Simulation summary

r²SCAN predicts that a substitutional Rh impurity at the Ge site (4-fold site) in gamma-germanium nitride (No. 227) (1 in 12) has an a-axis length of 8.262 Å, an average distance from the impurity site to the 4 nearest atoms of 1.974 Å and a relative change in volume per atom of 1.726 %.
TPSS predicts that H2Ra2Te (No. 139) (remark: doubtful: it includes the strain energy of another functional's geometry) has a formation energy from the elements of -1.01 eV atom⁻¹.
HISS predicts that BiIn4Te3 (No. 139) has a density of states N(E) averaged over approximately EF ± 0.4 eV of 0.299 states/eV per atom.
MS-PBEl gives S substituting for Sb (next to 4 Ga) in Ga3Al2P3Sb2 (R3m) (1 in 8) a density of states N(E) averaged over approximately EF ± 0.4 eV of 0.158 states/eV per atom.
r²SCAN gives a neutral Zr vacancy (site 1 of 3) in Zr8CO3 (C2/m) (36-atom cell, from the pure elements) an E_form of 3.51 eV.
r²SCAN predicts that the (100) facet of AlPRu2 (No. 63) (7.7 Å film) (remark: doubtful) has a density of states N(E) averaged over approximately EF ± 0.2 eV of 0.393 states/eV per atom.
GGA-PBEsol gives plutonium(III) oxysulfide (No. 164) an a-axis length of 3.811 Å, a lattice parameter c of 6.542 Å, a ρ of 11.14 g/cc, a ⟨dNN⟩ of 2.399 Å and a shortest interatomic contact of 2.289 Å. When Pu2O2S (P-3m1) is measured, a = 3.927, c = 6.768 Å (A-type rare earth oxide) and the density is 9.95 g/cm³ (X-ray).
PBEsol+DMFT gives Ni substituting for Mn in Mg3MnO4 (Cmmm) (1 in 8) a max. long-lived d moment (PM state) of 4.836 μ_B and a largest instantaneous d-shell moment m_inst of 4.851 μ_B.
r²SCAN gives the (11-20) facet of C2GaGeTa4 (No. 187) (4.7 Å film) an E_surf of 2.45 J/m².
WC gives the (111) surface of WIr3 (Pm-3m) (4.5 Å film) a density of states N(E) averaged over approximately EF ± 0.2 eV of 1.161 states/eV per atom.
GGA-PBEsol gives Cu2IrO5 (No. 15) a density of states N(E) averaged over approximately EF ± 0.4 eV of 0.672 states/eV per atom.
SevenNet-l3i5 (machine-learned potential) gives N6TaTi5 (No. 12) a lowest zone-center optical phonon frequency (negative if imaginary) of 104.5 1/cm.